First-principles data

Q: What does r2SCAN molecular dynamics give for the recoil ejection of GeCl from the surface of initially bare Ge(100), with buckled dimers (p(2×2)), then modified (added HCl: 3.1 per nm²) (kick along the outward normal to the group GeCl as a whole, which has 3 Ge-Ge bonds to the surface and whose Ge lies 2.03 Å below the highest atom, 1.28 nm² cell at 0 K, one trajectory after a recoil of 6.964 eV)?
A: The normal translational energy of GeCl at t = 16.19 fs is 6.04 eV, the normal translational energy of GeCl at t = 31.59 fs is 4.48 eV, the normal translational energy of GeCl at t = 51.39 fs is 3.18 eV, the normal translational energy of GeCl at t = 73.39 fs is 2.42 eV, the normal translational energy of GeCl at t = 97.59 fs is 1.90 eV and the normal translational energy of GeCl at t = 128.39 fs is 1.40 eV.